DFT results

Q: What does LDA+U give for a (100)-oriented surface of tetragonal YBiV2O8 [I-4m2] (10.8 Å film)?
A: The EA is 4.6 eV.

Task: estimate the r2SCAN+SOC result for a (110)-oriented surface of antifluorite rubidium oxide [Fm-3m] (4.7 Å film).
Answer: EA 1.0 eV

Task: estimate the r2SCAN result for the (010) surface of MgCdHg3Te5 [Imm2] (6.9 Å film).
Answer: EA 4.0 eV

Q: What does HSE06 give for a (11-20)-oriented surface of trigonal BaSn2Te3 [P-3m1] (9.2 Å film)?
A: The EA is 2.7 eV.

Q: What does HSE06 give for a v(As)[0] center (site 4 of 4) in a sheet of germanium diarsenide (GeAs2) (48-atom cell)?
A: The EA is 4.7 eV.

Q: What does r2SCAN give for the (11-20) surface of Ga3B2NP4 [R3m] (5.2 Å film)?
A: The EA is 5.3 eV.

Q: What does HSE06 give for a (100)-oriented surface of monoclinic KLiZnO2 [C2/m] (9.3 Å film)?
A: The EA is 1.0 eV.

Q: What does r2SCAN+rVV10 give for an As(P) center in a sheet of NaAlP2Se6 (7.14% As)?
A: The EA is 4.1 eV.

Task: estimate the optB86b-vdW result for a (11-20)-oriented surface of rhombohedral InGa4NAs4 [R3m] (7.8 Å film).
Answer: EA 4.4 eV

Q: What does HSE06 give for a (11-20)-oriented surface of rhombohedral Pb2Cd2SnSe5 [R-3m] (4.2 Å film)?
A: The EA is 3.3 eV.

Q: What does r2SCAN+SOC give for the (100) surface of CsLi2Sb [Pmmn] (19.1 Å film)?
A: The EA is 2.1 eV.

Task: estimate the r2SCAN result for a freestanding sheet of trigonal ZrP2O6F2 [P-3m1] (1 layer).
Answer: EA 3.4 eV

Task: estimate the HISS result for a freestanding sheet of rhombohedral uranyl fluoride (UO2F2) [R-3m] (4 layers).
Answer: EA 4.8 eV

Task: estimate the PBEsol result for a (001)-oriented surface of monoclinic CsAuTeSe2 [C2/c] (3.6 Å film).
Answer: EA 3.2 eV

Task: estimate the rev-vdW-DF2 result for a freestanding sheet of monoclinic Sn3S4Se2 [C2/m] (2 layers).
Answer: EA 5.5 eV

Q: What does HSE06 give for a (010)-oriented surface of monoclinic Cs4PtO4 [C2/m] (13.2 Å film) (remark: doubtful)?
A: The EA is 3.7 eV.

Q: What does TASK give for a freestanding sheet of Mg2SeI2?
A: The EA is 2.0 eV.

Task: estimate the r2SCAN+D3(BJ) result for a freestanding sheet of monoclinic AgNCO [P21/m] (1 layer).
Answer: EA 4.1 eV

Q: What does HSE06 give for a (11-20)-oriented surface of hexagonal LiAuC2 [P-6m2] (13.1 Å film)?
A: The EA is 4.6 eV.

Q: What does r2SCAN give for the (110) surface of Pb3SnSe4 [P4/mmm] (15.1 Å film)?
A: The EA is 3.7 eV.

Task: estimate the r2SCAN result for a (11-20)-oriented surface of trigonal Cd2HgSe2Te [P3m1] (4.4 Å film).
Answer: EA 3.7 eV

Q: What does r2SCAN give for a (001)-oriented surface of monoclinic barium indate (Ba2In2O5) [C2/m] (17.8 Å film)?
A: The EA is 3.4 eV.

Q: What does PBEsol give for a (100)-oriented surface of tetragonal RbNa2SbO4 [I-42m] (14.9 Å film)?
A: The EA is 4.0 eV.

Q: What does vdW-DF-cx give for a (110)-oriented surface of wolframite-type scandium tantalate (11.0 Å film)?
A: The EA is 3.2 eV.